DFT results

[transition-state theory on r2SCAN+rVV10] non-crystalline SiO₂ with 4.1 surface OH groups per square nanometer, reaction Mo(MeCp)(CO)2(NO) → Mo(MeCp)(CO)(NO)* + CO (Mo(MeCp)(CO)2(NO) = dicarbonyl(methylcyclopentadienyl)(nitrosyl)molybdenum) at a full inhibitor layer of bis(dimethylamino)dimethylsilane (bound by SiMe2(NMe2)2 + H* → SiC4H12N* + C2H7N; 2.1 per nm²), less one molecule per cell,, 1.45 nm² cell, gas at 10 Pa (remark: not checked against measurements; one patch of a glass that a learned potential made; the reference layer relaxed to a lower form; the slab has a lower form; with estimated vibrations): common logarithm of the net per-site reaction rate in s⁻¹ at 150 °C, competition from other reactions ignored = -18.1, common logarithm of the net per-site reaction rate in s⁻¹ at 250 °C, competition from other reactions ignored = -15.0, common logarithm of the net per-site reaction rate in s⁻¹ at 350 °C, competition from other reactions ignored = -12.9
[transition-state theory on r2SCAN+rVV10] clean (111) surface of copper, reaction MoO2Cl2 → MoO2Cl* + Cl* at a full inhibitor layer of acetic acid (bound by AcOH → C2H3O2* + ½ H2; 6.7 per nm²), less one molecule per cell,, 1.48 nm² cell, gas at 10 Pa (remark: not checked against measurements; a small barrier may precede the bound state; from a constrained structure, not a true saddle; the inhibitors move aside, over an unknown barrier; the product can fall back, so it assumes a further step that takes 1 s; the top is only an upper limit; the top may be a constrained point on the way into the layer; with estimated vibrations): common logarithm of the net per-site reaction rate in s⁻¹ at 250 °C, competition from other reactions ignored = -0.4, common logarithm of the net per-site reaction rate in s⁻¹ at 400 °C, competition from other reactions ignored = -0.7, common logarithm of the net per-site reaction rate in s⁻¹ at 550 °C, competition from other reactions ignored = -2.8
[transition-state theory on rev-vdW-DF2//r2SCAN+rVV10] clean (0001) surface of ruthenium, reaction HfCl4 → HfCl3* + Cl* at a full inhibitor layer of p-toluidine (bound by toluidine → C7H8N* + ½ H2; 1.9 per nm²), 1.57 nm² cell, gas at 10 Pa (remark: not checked against measurements; an unconfirmed saddle; the inhibitors move aside, over an unknown barrier; the product can fall back, so it assumes a further step that takes 1 s; the top may be a constrained point on the way into the layer; with estimated vibrations): common logarithm of the net per-site reaction rate in s⁻¹ at 150 °C, competition from other reactions ignored = -1.2, common logarithm of the net per-site reaction rate in s⁻¹ at 250 °C, competition from other reactions ignored = -3.5, common logarithm of the net per-site reaction rate in s⁻¹ at 350 °C, competition from other reactions ignored = -5.0
[transition-state theory on optB88-vdW//r2SCAN+rVV10] aminated (001) surface of monoclinic HfO₂ with bridging NH₂ and OH densities of 3.8 and 3.8 nm⁻², respectively, reaction MoOCl4 → MoOCl3* + Cl*, 1.06 nm² cell, gas at 10 Pa (remark: r2SCAN+rVV10 missed its lab check on sticking probabilities; the product can fall back, so it assumes a further step that takes 1 s; the saddle may be that of another motion; the slab has a lower form): common logarithm of the net per-site reaction rate in s⁻¹ at 150 °C, competition from other reactions ignored = 2.4, common logarithm of the net per-site reaction rate in s⁻¹ at 250 °C, competition from other reactions ignored = -0.7, common logarithm of the net per-site reaction rate in s⁻¹ at 350 °C, competition from other reactions ignored = -2.9, common logarithm of the net per-site reaction rate in s⁻¹ at 450 °C, competition from other reactions ignored = -4.4
[transition-state theory on rev-vdW-DF2//r2SCAN+rVV10] clean (110) surface of tungsten, reaction C8H17S* → C8H17* + S* at a full inhibitor layer of 1-octanethiol (bound by OctSH → C8H17S* + ½ H2; 6.1 per nm²), 1.48 nm² cell (remark: r2SCAN+rVV10 missed its lab check on layers' densities and losses; the product can fall back, so it assumes a further step that takes 1 s; the products may lie far above their lowest places; with estimated vibrations): common logarithm of the net per-site reaction rate in s⁻¹ at 150 °C, competition from other reactions ignored = -2.5, common logarithm of the net per-site reaction rate in s⁻¹ at 250 °C, competition from other reactions ignored = -2.1, common logarithm of the net per-site reaction rate in s⁻¹ at 350 °C, competition from other reactions ignored = -1.8, common logarithm of the net per-site reaction rate in s⁻¹ at 450 °C, competition from other reactions ignored = -1.6
[transition-state theory on rev-vdW-DF2//r2SCAN+rVV10] a-Si₃N₄ slab terminated by NH₂ (4.3 nm⁻²) and NH (4.3 nm⁻²), reaction N-H* + HfCl4 → N-HfCl3* + HCl at a full inhibitor layer of pinacolborane (bound by HBpin + H* → BC6H12O2* + H2; 1.7 per nm²), 1.16 nm² cell, gas at 10 Pa (remark: not checked against measurements; an unconfirmed saddle; its edge-sharing tetrahedra may be unusually reactive; one patch of a glass that a learned potential made; the separated products may be too high; the slab has a lower form; with estimated vibrations): common logarithm of the net per-site reaction rate in s⁻¹ at 150 °C, competition from other reactions ignored = -0.8, common logarithm of the net per-site reaction rate in s⁻¹ at 250 °C, competition from other reactions ignored = 0.5, common logarithm of the net per-site reaction rate in s⁻¹ at 350 °C, competition from other reactions ignored = 0.2
[transition-state theory on optB88-vdW//r2SCAN+rVV10] pristine (100) surface of TiN, reaction GaCl3 → GaCl2* + Cl* at a full inhibitor layer of butanethiol (bound by BuSH → C4H9S* + ½ H2; 5.6 per nm²), 1.78 nm² cell, gas at 10 Pa (remark: not checked against measurements; from a constrained structure, not a true saddle; other bonds change too; the inhibitors move aside, over an unknown barrier; the product can fall back, so it assumes a further step that takes 1 s; the reference layer relaxed to a lower form; the top may be a constrained point on the way into the layer; with estimated vibrations): common logarithm of the net per-site reaction rate in s⁻¹ at 150 °C, competition from other reactions ignored = -19.2, common logarithm of the net per-site reaction rate in s⁻¹ at 250 °C, competition from other reactions ignored = -18.0, common logarithm of the net per-site reaction rate in s⁻¹ at 350 °C, competition from other reactions ignored = -17.1
[transition-state theory on rev-vdW-DF2//r2SCAN+rVV10] H–Si(110) (every top-layer Si singly H-terminated), reaction Si-H* + RuO4 → Si-(RuO4·H)*, 1.25 nm² cell, gas at 10 Pa (remark: this method missed its lab check on sticking probabilities; a lower path may exist; a lower, reacted state exists; an electron probably moves on adsorption): common logarithm of the net per-site reaction rate in s⁻¹ at 150 °C, competition from other reactions ignored = 2.8, common logarithm of the net per-site reaction rate in s⁻¹ at 250 °C, competition from other reactions ignored = 2.5, common logarithm of the net per-site reaction rate in s⁻¹ at 350 °C, competition from other reactions ignored = 2.3, common logarithm of the net per-site reaction rate in s⁻¹ at 450 °C, competition from other reactions ignored = 2.2